Calculated properties

DFT-PBE run on trigonal BiYO₃ (P3m1) finished: lattice constant a = 3.766 Å, lattice constant c = 6.050 Å, density = 7.728 g/cm³, mean distance to the nearest neighbour = 2.331 Å, mean distance from Y to its 7 nearest neighbours = 2.395 Å